Simulation summary

According to HSE06-D3(BJ)//r2SCAN+rVV10, the etch step (*O)2SiF2 + Cl(g) → (*O)SiClF2 + *O• (Cl• breaking the Si-O back bond, from the Si side) on low-temperature quartz SiO2(0001) with 9.7 F per nm² (1.44 nm² cell) (remark: this method missed its lab check on barriers; semilocal DFT tends to lower or remove radicals' barriers; without the halogen atom's spin-orbit coupling) has a transition-state energy (relative to the separated reactants) of 1.49 eV. According to DFT (r2SCAN), an O atom (neighbours Zn at 1.91 Å (which has 4 O), Zn at 1.94 Å (4 O), Zn at 1.96 Å (4 O), Ga at 2.05 Å (4 O)) in amorphous gallium-zinc oxide (1:2 Ga:Zn) (defect-free, quenched sample 7) (remark: not checked against measurements; a learned potential made the glass) has an initial-state O 1s binding-energy shift (relative to its element's mean in the defect-free film) of 0.30 eV.